{"compound": "tetragonal Sc2FeRu4RhB2", "space_group": "P4/mbm, tetragonal", "method": "r²SCAN", "plasma energy ħω_p [eV]": 2.98, "RMS Fermi velocity [×10⁵ m/s]": 2.57, "figure of merit ρ0λ [×10⁻¹⁶ Ω m²]": 15.5, "minimum unscreened plasma frequency [eV]": 1.82, "largest principal value of ωp [eV]": 4.47, "resistivity scaling figure of merit ρλ for the best axis [×10⁻¹⁶ Ω m²]": 7.43}